Calculated properties

compound  symmetry  case  theory  remark  result
SnPb8Si3  P3m1, #156  -  mBEEF  -  DOS near E_F (about ±0.4 eV) 0.485 states/eV per atom
Zr3TiSe4  Fdd2, #43  (100)-plane biaxial strain: -0.8%  PBEsol  -  DOS near E_F (about ±0.4 eV) 0.455 states/eV per atom; strain energy per atom 1.752 meV/atom; half-trace of the in-plane stress tensor (compression negative) -1.799 GPa
AuAsF4  Pmn21, #31  -  LDA  -  DOS near E_F (about ±0.4 eV) 0.115 states/eV per atom
Sc4ZrO  C2/c, #15  ε_[100] = +4.5%, uniaxial  r²SCAN  -  DOS near E_F (about ±0.4 eV) 1.098 states/eV per atom; strain energy per atom 14.56 meV/atom; stress along the uniaxial loading direction (positive for tension) 5.122 GPa
Cr2B  Fddd  +3% uniaxial strain along [100]  r²SCAN+rVV10  doubtful: the average over energy may be far from the value at the Fermi level itself, and can even change the other way  DOS near E_F (about ±0.4 eV) 0.762 states/eV per atom
Sc3Sb2Te  P63/mmc  +2% uniaxial strain along [1-100], other dimensions held  PBEsol  -  DOS near E_F (about ±0.4 eV) 0.415 states/eV per atom; strain energy per atom 3.147 meV/atom; stress along the uniaxial loading direction (positive for tension) 2.121 GPa
Sr2Mg2ZnHg3Si4  P1, #1  Cm site ordering, fraction of unlike pairs = 39%  PBEsol  -  DOS near E_F (about ±0.4 eV) 0.203 states/eV per atom
NbNiSi  Pnma, #62  -  BEEF-vdW  -  DOS near E_F (about ±0.4 eV) 0.635 states/eV per atom